When AgCu$_2$SbS$_4$(102) in I$\bar{4}$2m is calculated with r²SCAN, the work function Φ is 5.58 eV.

We ran r²SCAN on V$_{64}$GeSi$_{31}$C$_{32}$ in P$\bar{6}$m2 and found that its magnetic moment is 0.00 Bohr magnetons per atom.

We ran r2SCAN+rVV10 on InNb$_2$S$_4$ in Imm2 and found that its formation enthalpy is -1.15 eV atom⁻¹.

When a neutral vacant nickel site in TiNi$_2$Cu in Pmmn (Ni-rich regime) is calculated with r²SCAN, the E$_f$ is 1.72 eV.

When K3GdBr3Cl3 in P21 is calculated with HSE, the calculated E$_g$ (direct) is 5.86 eV and the calculated E$_g$ (with SOC) is 5.61 eV.

When Cu$_2$GeSe$_2$S in Imm2 is calculated with r2SCAN+rVV10, the formation enthalpy is -0.31 eV atom⁻¹.

When ZrTa3C4 in I4/mmm is calculated with r²SCAN, the shear modulus is 220 GPa and the Young's modulus (Y) is 535 GPa.

We ran r2SCAN+rVV10 on Ga$_5$As$_3$Te$_3$ in Pc and found that its bulk modulus is 52 GPa.

We ran r2SCAN+rVV10 on SnIr$_2$O$_6$ in P$\bar{3}$1m (remark: the magnetic order is undecided) and found that its magnetic moment is 0.22 Bohr magnetons per atom.

When monoclinic LaTaO4 in P21/c is calculated with HSE, the calculated band gap E$_g$ is 5.11 eV.

When a substitutional potassium impurity at the gallium site in AgGaTeS in Cc is calculated with r2SCAN+rVV10, against HSE06's band edges, the acceptor transition level relative to the valence band maximum is 0.83 eV and the depth ΔE of the deepest defect level from the closer of E$_c$ and E$_v$ is 0.80 eV.

We ran r²SCAN on Cu$_4$Be in I4/mmm and found that its magnetic moment is 0.00 Bohr magnetons per atom.